Calculated properties

We ran DFT (LDA) on Ta4NbC5 [R-3m] ((0001) biaxial strain, ε = +2%) and found that its V/N is 11 Å³/atom.
When MnCoSn2 [Fm-3m] ((111) biaxial strain, ε = -0.8%) is calculated with DFT-PBEsol (remark: not the ground state), the V/N is 16 Å³/atom.
We ran TPSS on perovskite-type Mn4C [Pm-3m] ((111) biaxial strain, ε = -3%) (remark: doubtful) and found that its net magnetization is 0.1 μ_B/atom.
When K2Ni2Si2O7 [P-31m] is calculated with PBE+U, the maximum atom-resolved spin moment is 1.810 μB.
When MoNb7N8 [Pmmm] is calculated with PET-OMAD-S (machine-learned potential), the lowest Γ-point phonon frequency excluding acoustic modes (imaginary reported as negative) is -314.6 cm^-1.
We ran DFT-PBE on 6H-ZnS [P63mc] (-3% biaxial strain in the (0001) plane) and found that its strain perpendicular to the (0001) plane is 1.860 %.
When CaLaSn6 [P4/mmm] ((110) biaxial strain, ε = +1%) is calculated with DFT-PBEsol, the a is 4.725 Å, the lattice parameter c is 9.488 Å, the density ρ is 6.986 g/cc, the mean distance to the closest neighbouring atom is 3.315 Å, the shortest Ca–neighbor distance in the first coordination shell is 3.315 Å and the longest center-to-vertex distance in the Ca coordination polyhedron is 3.368 Å.
When AlSbP2Br2 [P2/m] is calculated with PET-MAD-S 1.6 (machine-learned potential), the heat of formation is -0.2 eV per atom.